First-principles data

Na2TiSi4O11·2H2O in P4212 by r2SCAN -> rms displacement at 298 K (Si, c) 0.106 Å, rms displacement at 298 K (Si, perpendicular to c) 0.077 Å, rms displacement at 298 K (O, c) 0.160 Å, rms displacement at 298 K (O, perpendicular to c) 0.139 Å
Ge5SeS4 in C2/m by HSE06 + SOC -> undoped Seebeck coefficient (third, 300 K) 143 μV/K, undoped Seebeck coefficient (third, 600 K) 92 μV/K, undoped Seebeck coefficient (third, 900 K) 69 μV/K
Mg6Ge2Si in Immm by HSE06 + SOC -> undoped Seebeck coefficient (c, 300 K) -178 μV/K, undoped Seebeck coefficient (c, 600 K) -69 μV/K, undoped Seebeck coefficient (c, 900 K) -41 μV/K
TiS3 (titanium trisulphide) in Cmcm by r2SCAN + SOC (remark: The undoped crystal's own electrons and holes change the coefficient by 10 μV/K or more up to 10¹⁹ per cm³ at 600 K and up to 10¹⁹ at 900 K, and the second set's often at heavier doping and lower temperature too. Those values hang on the gap, and on giving electrons and holes the same relaxation time. r2SCAN usually makes a gap too narrow. HSE06 gives these bands a gap of 1.00 eV) -> undoped Seebeck coefficient (a, 300 K) 499 μV/K, undoped Seebeck coefficient (a, 600 K) 302 μV/K, undoped Seebeck coefficient (a, 900 K) 225 μV/K, undoped Seebeck coefficient (b, 300 K) -22 μV/K, undoped Seebeck coefficient (b, 600 K) -34 μV/K, undoped Seebeck coefficient (b, 900 K) -43 μV/K
NbIr3Ba4O12 in R-3m, evaluated at temperature T = 300 K by r2SCAN -> frequency below which heat is carried (50%) 60 cm-1, frequency below which heat is carried (90%) 225 cm-1
Bi2AlCrO6 in R3, at 600 K by r2SCAN+U -> cubic forces at classical thermal displacements percent of harmonic 19, four phonon percent of heat carrying phonons scattering 21, tunnelling percent of conductivity 33
Sr2Sb2O5 in Pnma, evaluated at temperature T = 300 K by r2SCAN -> median speed (heat carriers along the best direction) 1.9 km/s, median lifetime (heat carriers along the best direction) 15 ps
Bi13O20 in I23 by r2SCAN -> rms displacement along one axis at 298 K (Bi) 0.099 Å, rms displacement along one axis at 298 K (O) 0.120 Å